MACE-MPA-0 (machine-learned potential) predicts that FePtNi2 (Cmmm) has a lowest Γ-point phonon frequency excluding acoustic modes (imaginary reported as negative) of 91.10 cm⁻¹.

GGA-PBEsol gives a 2D slab of Sn₂TiZrSe₈ an ionization potential (IP) of 5.85 eV.

GFN1-xTB (tight binding) predicts that ordered Ge₀.₁₂₅Si₀.₈₇₅ (R3, rhombohedral) (-3% equibiaxial strain in (0001)) has a V/N of 19.7 A^3/atom.

DFT-LDA gives MnO (manganous oxide) (I-4m2, tetragonal) (+0.75% equibiaxial strain in (001)) a length of lattice vector a of 3.295 Å, a lattice constant c of 4.175 Å, a density of 5.199 g cm⁻³, a mean nearest-neighbour (NN) spacing of 1.950 Å, a shortest O–X distance (X in the first shell) of 1.950 Å and a longest O bond length in the first coordination shell of 1.950 Å. As measured, unstrained MnO (manganosite, Fm-3m) has a density of 5.4 g/cm³.

GGA-PBEsol gives 3C-carborundum (F-43m, cubic) (-2% equibiaxial strain in (111)) a length of lattice vector a of 4.308 Å, a density of 3.333 g cm⁻³, a mean nearest-neighbour (NN) spacing of 1.860 Å, a shortest C–X distance (X in the first shell) of 1.860 Å, a longest C bond length in the first coordination shell of 1.882 Å and an out-of-plane strain ε⊥ for the (111) orientation of 0.447 %. When unstrained SiC (3C, F-43m) is measured, a = 4.36 Å (300 K). When unstrained SiC (β, face-centered cubic, F-43m) is measured, the density is 3.22 g/cm³ (X-ray density).

GGA-PBEsol predicts that GaBiAu₂O₄ (P-3m1, trigonal) has a V/N of 14.4 A^3/atom.

GGA-PBE gives NiCoMn (P3m1, trigonal) a density of states within about 0.2 eV of the Fermi energy of 1.651 states/eV per atom, an avg. Fermi velocity vF of 1.967 10⁵ m/s, a spin polarization near EF of 5.09 % and a maximum spin magnetic moment on a single atom of 2.374 Bohr magnetons.

GGA-PBEsol predicts that LuGaAl2O6 (Cm) has a formation enthalpy of -2.87 eV atom⁻¹.

GGA-PBEsol predicts that a 2D slab of Pt₂SnSe₆ (+0.5% equibiaxial in-plane strain) has an E_vac − E_CBM of 4.44 eV.

HSE03 predicts that alpha-GeTe (R3m) (-2% biaxial strain in the (0001) plane) has a calculated direct gap Eg,dir of 0.529 eV.

GGA-PBE predicts that NbPO₅ (niobyl phosphate) (P4/nmm, tetragonal) (-3% equibiaxial strain in (001)) has a length of lattice vector a of 6.286 Å, a lattice constant c of 4.411 Å, a density of 3.885 g cm⁻³, a mean nearest-neighbour (NN) spacing of 1.591 Å, a shortest O–X distance (X in the first shell) of 1.529 Å and a longest O bond length in the first coordination shell of 1.746 Å.

GGA-PBEsol gives a 2D slab of FeMgClBr₃ a work function φ of 5.19 eV.

PBEsol+D3(BJ) gives Sn₃As₄ (P-43m, cubic) a bulk modulus of 48 GPa.

GFN1-xTB (tight binding) predicts that B₂NP (P3m1, trigonal) (ε_[1-100] = +0.5%, uniaxial) has a total energy per atom referenced to zero strain of 0.285 meV per atom and a uniaxial tensile stress (negative in compression) of 1.998 GPa.

MACE-MPA-0 (machine-learned potential) gives SnSi₅C₆ (P3m1, trigonal) (ε_[0001] = +3%, uniaxial) a total energy per atom referenced to zero strain of 12.90 meV per atom and a uniaxial tensile stress (negative in compression) of 11.78 GPa.

DFT-LDA gives C₃Si₂ (R3m, rhombohedral) (-1% equibiaxial strain in (11-20)) a total energy per atom referenced to zero strain of 3.548 meV per atom and an average in-plane stress (σxx + σyy)/2 (tensile > 0) of -6.137 GPa.